First-principles data

Formula  Symmetry  Case  Functional  Remark  Result
ZnCNi3  Pm-3m  -  WC  -  DOS within ~0.2 eV of E_F 0.849 states/eV per atom
Li₆CS  P-6m2  -  r2SCAN  -  DOS within ~0.2 eV of E_F 0.089 states/eV per atom
InNbS₃  -  atomically thin sheet  PBEsol+SOC  doubtful  DOS within ~0.2 eV of E_F 0.365 states/eV per atom
Ti₄CN₃  C2/m  +1.5% biaxial strain in the (001) plane  PBEsol  -  DOS within ~0.2 eV of E_F 0.365 states/eV per atom; E(ε) − E(0) 8.023 meV per atom; average in-plane stress (tensile positive) 9.029 GPa